First-principles data

## barium azide (Ba(N₃)₂) (space group R3̄m, no. 166)
DFT-HSE06 results
remark: without LO-TO splitting
highest zone-center phonon: 2239 cm-1

## Li₂Pb₂Te₃ (space group R3̄m, no. 166)
DFT-r2SCAN results
remark: without LO-TO splitting
highest zone-center phonon: 340 cm-1

## ZnGeTe2 (space group P3m1)
r2SCAN+rVV10 results
remark: without LO-TO splitting
highest zone-center phonon: 186 cm-1

## SnBrF (space group P4/nmm, no. 129)
r2SCAN+rVV10 results
remark: without LO-TO splitting
highest zone-center phonon: 269 cm-1